Computed values

We ran PBE+D3(BJ) on rhombohedral molybdenum disulfide and found that its theoretical density is 5.147 g/cc, its mean nearest-neighbour distance is 2.400 Å, its unit-cell edge length a is 3.153 Å, its cell length c is 17.99 Å and its avg. NN distance at the Mo site (6 neighbors) is 2.400 Å. In experiments on MoS2 (R3m), the density is 5.0098 g/cm³ (3R, single crystal) and a = 3.16, c = 18.45 Å (rhombohedral).
When CuSb$_{4}$ (Ccce) is calculated with PBEsol, the theoretical density is 7.541 g/cc, the mean nearest-neighbour distance is 2.676 Å, the unit-cell edge length a is 6.153 Å, the lattice parameter b is 12.22 Å, the cell length c is 6.447 Å and the avg. NN distance at the Sb site (9 neighbors) is 3.168 Å.
We ran rev-vdW-DF2 on ReTe2 (P-3m1) and found that its theoretical density is 9.654 g/cc, its mean nearest-neighbour distance is 2.712 Å, its unit-cell edge length a is 3.770 Å, its cell length c is 6.168 Å and its min. NN distance for Re is 2.712 Å. Experiment gives ReTe2 (orthorhombic, Pbca) a density of 9.712 g/cm³ (X-ray density).
We ran r2SCAN on NbCu$_{3}$S$_{2}$O$_{2}$ (Cmm2) and found that its theoretical density is 4.160 g/cc, its mean nearest-neighbour distance is 2.104 Å, its unit-cell edge length a is 7.294 Å, its lattice parameter b is 7.807 Å, its cell length c is 5.323 Å and its avg. NN distance at the O site (4 neighbors) is 2.144 Å.
We ran rev-vdW-DF2 on Ga2InB3P6 (P3m1) and found that its theoretical density is 3.912 g/cc, its mean nearest-neighbour distance is 2.197 Å, its unit-cell edge length a is 3.328 Å, its cell length c is 20.92 Å and its avg. NN distance at the In site (6 neighbors) is 2.710 Å.
When CrTaC$_{2}$ (P4/mmm) is calculated with PBE, the theoretical density is 10.34 g/cc, the mean nearest-neighbour distance is 2.168 Å, the unit-cell edge length a is 3.085 Å, the cell length c is 4.337 Å and the avg. NN distance at the Cr site (6 neighbors) is 2.177 Å.
When Ga$_{3}$InSe$_{4}$ (P3m1) is calculated with PBE+D3(BJ), the theoretical density is 5.187 g/cc, the mean nearest-neighbour distance is 2.512 Å, the unit-cell edge length a is 3.826 Å, the cell length c is 16.16 Å and the avg. NN distance at the Se site (3 neighbors) is 2.524 Å.
We ran PBE+D3(BJ) on MoTaS$_{2}$Se$_{2}$ (P3m1) and found that its theoretical density is 7.162 g/cc, its mean nearest-neighbour distance is 2.477 Å, its unit-cell edge length a is 3.290 Å, its cell length c is 12.34 Å and its avg. NN distance at the Mo site (6 neighbors) is 2.479 Å.
When Al$_{3}$ScN$_{4}$ (Pm$\bar{3}$m) (+3% [110] uniaxial strain) is calculated with PBEsol, the theoretical density is 4.032 g/cc, the mean nearest-neighbour distance is 2.072 Å, the shortest Al–X distance (X in the first shell) is 2.072 Å, the first-shell Al bond distance (max.) is 2.127 Å and the average transverse strain is -0.475 %.
We ran PBE on NbWCr2N2 (P4/nmm) (P4/nmm order with 0% unlike pairs) and found that its theoretical density is 10.29 g/cc, its mean nearest-neighbour distance is 2.068 Å, its unit-cell edge length a is 2.997 Å and its cell length c is 14.68 Å.
We ran PBEsol on SnIn$_{7}$ (P$\bar{6}$m2) and found that its theoretical density is 7.492 g/cc and its avg. NN distance at the Sn site (12 neighbors) is 3.309 Å.
We ran PBE on TaMg$_{4}$Ca (P$\bar{6}$m2) and found that its theoretical density is 3.619 g/cc, its mean nearest-neighbour distance is 2.914 Å, its unit-cell edge length a is 5.852 Å, its cell length c is 9.849 Å and its avg. NN distance at the Ta site (16 neighbors) is 3.483 Å.
We ran PBEsol on TiTa$_{2}$HfO$_{8}$ (Cmm2) and found that its theoretical density is 8.504 g/cc, its mean nearest-neighbour distance is 2.005 Å, its unit-cell edge length a is 6.742 Å, its lattice parameter b is 6.750 Å, its cell length c is 6.146 Å and its avg. NN distance at the Ta site (6 neighbors) is 2.010 Å.
When Al$_{2}$Ga$_{2}$InP$_{5}$ (R3m) is calculated with PBEsol, the theoretical density is 3.619 g/cc, the mean nearest-neighbour distance is 2.373 Å, the unit-cell edge length a is 3.913 Å, the cell length c is 48.07 Å and the avg. NN distance at the P site (4 neighbors) is 2.400 Å.
When HfGeO$_{4}$ (hafnium germanate) (I$\bar{4}$m2) is calculated with PBEsol, the theoretical density is 7.042 g/cc, the mean nearest-neighbour distance is 1.933 Å, the unit-cell edge length a is 3.826 Å, the cell length c is 10.15 Å and the avg. NN distance at the Ge site (6 neighbors) is 1.932 Å.
We ran PBEsol on In4Al2P3Sb2As (Cm) and found that its theoretical density is 4.794 g/cc, its mean nearest-neighbour distance is 2.517 Å, its unit-cell edge length a is 13.94 Å, its lattice parameter b is 4.230 Å, its cell length c is 11.96 Å and its angle between the a and c axes of the conventional cell is 114.7 deg.